First-principles data

Crystal	Space group	System	Method	Result
L11 PtAg	-	-	r²SCAN+rVV10	calculated bandgap 0.00 eV
GaNbO4	Pnc2	-	HSE06+BSE	EB of the lowest-lying direct exciton 0.598 eV; E_opt (first bright exciton) 4.186 eV; refractive index at 589 nm including excitonic effects 2.383
Ag2 Au1 Hf1	I4/mmm	-	hybrid DFT (HSE06)	E_f -0.10 eV atom⁻¹
Nb1 Rb1 Se3	Cmc21	-1% biaxial strain parallel to (001)	r²SCANh	calculated bandgap 0.50 eV
Cs1 Hg1 Na1 O2	I4mm	-	SevenNet-l3i5+D3(BJ) (machine-learned potential)	lowest Γ-point phonon frequency excluding acoustic modes (imaginary reported as negative) -106.9 cm-1
Ag1 Al3 Zr2	R-3m	-	HISS	average volume per atom 17.8 Å³/atom
stannite Ag2ZnGeS4	-	-	PET-OMat-S (machine-learned potential)	lowest Γ-point phonon frequency excluding acoustic modes (imaginary reported as negative) 49.08 cm-1
Mn1 P1 Se1	Pmn21	-	HISS	calculated smallest valence-to-conduction band gap at the same k-point 0.890 eV; harmonic mean of the directional hole effective masses 0.390 m_0
S2 Sb1	C2/m	-	BEEF-vdW	E_f -0.27 eV atom⁻¹
Hf3 Si2	P4/mbm	-2% biaxial strain parallel to (110)	OFR2	average DOS within approximately ±0.2 eV of the Fermi level 0.677 states/eV per atom; strain energy Es 13.58 meV atom⁻¹; average in-plane stress (tensile positive) -5.990 GPa
wurtzite CdTe	P63mc	+2% biaxial strain parallel to (11-20)	DFT (r2SCAN)	strain energy Es 5.454 meV atom⁻¹; average in-plane stress (tensile positive) 1.247 GPa
C1 N3 Ti1 W3	P4mm	-	DFT (r2SCAN)	average DOS within approximately ±0.2 eV of the Fermi level 0.434 states/eV per atom